Calculated properties

crystal	space group	case	method	remark	⁵⁷Fe principal HFCC (least of the three by magnitude) [MHz]	principal value of A(⁵⁷Fe) with the middle absolute value [MHz]	principal ⁵⁷Fe hyperfine coupling constant of largest magnitude [MHz]	core polarisation contribution to the ⁵⁷Fe Fermi contact coupling [MHz]
hexagonal La2O3	P-3m1	Fe on La's site, charge +1, spin 3, about Cs symmetry, nucleus: Fe with 4 O at 1.90 to 1.92 Å, part of the defect and with the most spin	HSE06	transition-metal guests' couplings missed their lab check; the orbital term is left out, and may be large	-13.8	-13.8	-13.9	-23.5